Crystal & Case & Functional & Remark & Electric quadrupole coupling constant C_Q of the ²H nucleus [MHz] & ηQ \\
\hline
InGaZnO4 (amorphous, low density, 5.53 g/cm³) & H atom (neighbours In at 1.88 Å (which has 4 O), In at 1.92 Å (4 O); nearest O at 2.74 and 2.82 Å) at an O vacancy holding one H (charge +1; as H on metal; the missing O was bonded to 2 In and 1 Ga; nearest metals In at 2.0 Å, In at 2.2 Å, Ga at 2.9 Å, Ga at 3.1 Å and Zn at 3.2 Å) & HSE06 on r2SCAN geometries & such values missed their lab check, which had only other elements; a learned potential made the glass & 0.050 & 0.43 \\